PtCoO2 in R-3m, rhombohedral | r2SCAN+rVV10 | bulk modulus B_0 273 GPa
sinoite (Si2ON2) | HSE06 hybrid DFT | computed minimum direct energy gap 6.63 eV